DD-r²SCANH with spin-orbit coupling run on Li2Mo3S4 in P1 finished: computed band gap = 2.09 eV
DD-r²SCANH with spin-orbit coupling run on NaLuCl4 in Pbcn finished: computed band gap = 8.53 eV
r²SCAN run on LuMnSn2 in P21/m finished: computed band gap = 0.00 eV
r²SCANh run on Y2ScN3 in P-3m1 finished: computed band gap = 1.01 eV
an optimally tuned hybrid with spin-orbit coupling run on Cu2HfSe3 in C2/m finished: computed band gap = 1.44 eV
HSE06 run on RhPS in P213 finished: computed band gap = 2.25 eV
HSE06 run on BaSrLuBiO6 in Pc finished: computed band gap = 3.51 eV
DD-r²SCANH with spin-orbit coupling run on CaIn2P2 in P63/mmc finished: computed band gap = 1.31 eV